Simulation summary

Crystal; Space group; Theory; Valley splitting at the valence band maximum (HSE06) [meV]; HSE06+SOC band gap indirectness (E_dir − E_g) [eV]
ordered Mg₀.₅Zn₀.₅S; I4̄2d; HSE06 with spin-orbit coupling; 0.000; 0.00